Relaxed structures from a DFT study of the aqueous cleavage of the Si-N bond of SiH(OH)2-NHSiH3 (a cluster model of silicon nitride) by water (helped by NH3); 3 further explicit waters

They can include metastable forms and fragments. Learned potentials proposed many of the starting structures.

The reactants' complex (18 H, 2 N, 6 O and 2 Si atoms, singlet), relaxed in B3LYP-D4 in a continuum of water:
28
pbc="F F F"
O 0.236 1.511 1.371
Si 0.707 1.155 -0.194
O 0.516 -0.396 -0.559
N -0.215 2.102 -1.31
Si -1.12 1.557 -2.676
O -1.911 -1.327 -0.016
N 1.373 -2.114 1.3
O 1.508 -1.571 -2.726
O -2.337 0.681 1.789
O 1.424 -0.074 3.309
H -0.706 1.285 1.585
H 2.129 1.584 -0.186
H 1.054 0.577 2.664
H -0.244 3.109 -1.142
H -2.268 0.686 -2.307
H -0.285 0.778 -3.63
H -1.652 2.752 -3.378
H -1.002 -0.995 -0.287
H -2.47 -1.193 -0.796
H 2.27 -2.553 1.069
H 1.048 -1.471 0.501
H 1.479 -1.519 2.15
H 1.129 -1.103 -1.927
H 0.678 -2.846 1.474
H -2.474 0.303 2.671
H -2.287 -0.099 1.177
H 1.128 -1.101 -3.482
H 2.291 0.281 3.557

The products' complex (18 H, 2 N, 6 O and 2 Si atoms, singlet), relaxed in B3LYP-D4 in a continuum of water:
28
pbc="F F F"
O 1.48 -0.369 2.46
Si 0.501 0.926 2.057
O 1.379 2.031 1.201
N 1.639 1.373 -1.491
Si 2.446 -0.156 -1.697
O -3.161 0.027 2.387
N -0.712 -2.14 0.287
O -1.032 -1.254 -2.414
O -1.415 1.127 -1.149
O -0.761 0.334 1.277
H 2.34 -0.16 2.854
H 0.144 1.638 3.31
H 1.533 1.823 0.234
H 2.063 2.165 -1.978
H 3.876 0.05 -1.361
H 1.843 -1.128 -0.757
H 2.366 -0.722 -3.071
H -3.47 0.908 2.644
H 0.63 1.382 -1.674
H -1.474 -2.715 0.658
H -0.714 -1.168 0.747
H -0.838 -2.007 -0.739
H -1.245 -0.358 -2.046
H -1.834 -1.536 -2.877
H -1.195 0.874 -0.199
H -2.314 1.487 -1.127
H 0.179 -2.611 0.466
H -2.254 0.18 1.995

An intermediate (18 H, 2 N, 6 O and 2 Si atoms, singlet), relaxed in B3LYP-D4 in a continuum of water:
28
pbc="F F F"
O -0.167 -1.008 2.288
Si 0.095 0.557 1.469
O -1.543 0.576 0.97
N 1.329 -0.195 0.456
Si 2.683 0.675 -0.191
O -0.741 -3.229 0.904
N -0.357 -0.492 -1.991
O -2.532 -1.567 -0.456
O -0.541 2.338 -1.926
O 0.421 2.099 0.559
H -0.827 -0.953 2.993
H 0.392 1.248 2.76
H -1.762 1.377 0.472
H 1.532 -1.168 0.683
H 2.374 1.381 -1.46
H 3.718 -0.349 -0.513
H 3.309 1.645 0.745
H 0.039 -3.447 0.371
H -0.481 -2.415 1.424
H 0.002 -0.943 -2.837
H -0.532 0.525 -2.157
H 0.334 -0.553 -1.211
H -1.99 -2.288 -0.061
H -2.3 -0.792 0.11
H -1.433 2.712 -1.864
H -0.194 2.331 -0.988
H -1.232 -0.954 -1.665
H 0.401 2.888 1.117

An intermediate (18 H, 2 N, 6 O and 2 Si atoms, singlet), relaxed in B3LYP-D4 in a continuum of water:
28
pbc="F F F"
O -1.662 1.451 -0.489
Si -0.982 0.13 -1.284
O -2.435 -0.674 -1.724
N 0.862 1.198 -0.905
Si 2.331 0.264 -1.27
O -0.759 3.352 1.368
N -1.403 -3.468 -0.12
O -0.286 -1.031 -0.319
O 1.428 1.94 2.415
O 0.601 -0.647 2.205
H -2.631 1.448 -0.507
H -0.554 0.293 -2.687
H -2.97 -1.033 -1.001
H 0.865 1.507 0.074
H 2.048 -0.632 -2.412
H 3.43 1.189 -1.642
H 2.71 -0.502 -0.067
H 0.029 2.907 1.751
H -1.094 2.707 0.708
H -0.743 -4.155 0.251
H -1.731 -3.831 -1.019
H -2.211 -3.471 0.508
H -0.741 -1.943 -0.274
H 0.803 2.057 -1.461
H 2.281 2.026 1.963
H 1.188 0.981 2.34
H 0.301 -0.786 1.269
H 1.325 -1.278 2.331
